Calculated properties

At the rev-vdW-DF2//r²SCAN+rVV10 level, the etch step Br2(g) → Br (held as an anion, near the surface but with no covalent bond to it) + Br (on the site's own Ge and its neighbour Ge), with the surface's Ge-Ge (the named bond) parted (the first reaction of Br2 near the Ge-Ge chain bond of (*Ge)(*GeH)2GeBr) on Ge(110) with one H on each top Ge atom (1.36 nm^2 surface supercell) (remark: r2SCAN+rVV10 missed its lab check on barriers; a lower path may exist; another bond may react more easily) shows an activation energy from the adsorbed state of 0.67 eV, an E_TS relative to the separated reactants of 0.27 eV, a reverse barrier of 0.07 eV and an effective barrier, defined as the largest rise from any state to a later state of 0.67 eV. According to rev-vdW-DF2//r²SCAN+rVV10, the reaction O-Fe(C5H5)* + HCOOH → O-Fe(O2CH)* + CpH (co-reactant's ligand exchange; following O-H* + FeCp2 → O-Fe(C5H5)* + CpH; the grafted Fe is bonded to one O and one OH of the surface) on low-cristobalite SiO2(101) with 4.9 single silanol groups per square nanometre (periodic surface cell, 1.63 nm²) (remark: r2SCAN+rVV10 missed its lab check on barriers) has an activation energy from the adsorbed state of 0.29 eV, a TS energy vs. separated reactants of -0.44 eV, a barrier for the back reaction of the adsorbed products of 0.43 eV and an effective energy barrier including the desorption step (largest climb from any state to any later state) of 0.73 eV. According to HSE06-D3(BJ)//r²SCAN+rVV10, the ligand transfer F* + AlCl3 → Cl* + AlFCl2, which hands Cl to a top Al atom (originally bonded to 2 O and 2 F) on a-Al2O3 with 7.2 F/nm² (1.11 nm^2 surface supercell) (remark: r2SCAN+rVV10 missed its lab check on barriers; one patch of a glass that a learned potential made; the barrier may be largely the molecule's release from another site; the surface is metastable, as it has a lower form) has an activation energy from the adsorbed state of 0.98 eV, an E_TS relative to the separated reactants of -1.09 eV, an E_TS − E_products(ads) of 0.72 eV and an overall activation barrier including product desorption (maximum energy increase from any state to a subsequent one) of 2.03 eV. At the HSE06-D3(BJ)//r²SCAN+rVV10 with a CCSD(T) cluster correction level, the etch step (*Si)3Si(OH) + HCl(g) → (*Si)2SiCl(OH) + *SiH (HCl breaking the Si-Si back bond) on OH-terminated Si(111) (one OH per top-layer Si) (supercell cross-section 1.15 nm²) (remark: r2SCAN+rVV10 missed its lab check on barriers; a higher saddle may lie on the way; a lower path may exist; the saddle covers only a later part of the step) shows an activation energy from the adsorbed state of 1.68 eV and an E_TS (relative to separated reactants) of 1.36 eV. According to rev-vdW-DF2//r²SCAN+rVV10, the reaction NH2* → NH* + H* (decomposition of an adsorbed fragment; the group's H moves to a surface N atom that is three or more bonds from its site, and its N atom bonds to a surface In atom that is two bonds from its site) at two bonded surface atoms (In-NH2 and N-H) on otherwise clean InN(10-10) (1.61 nm² cell) (remark: r2SCAN+rVV10 missed its lab check on barriers; the surface rearranged as it relaxed) has a forward reaction barrier, E_a,fwd of 1.33 eV and a reverse barrier of 1.18 eV.